Calculated properties

When In3Se2 in R-3m, rhombohedral is calculated with PBEsol+D3(BJ), the electronic density of states near the Fermi level (within about 0.4 eV) is 0.274 states/eV per atom.

When an atomically thin sheet of CdCl2 in R-3m, rhombohedral (2 layers thick) is calculated with r2SCAN+D3(BJ), the energy of cleavage is 0.20 J/m2.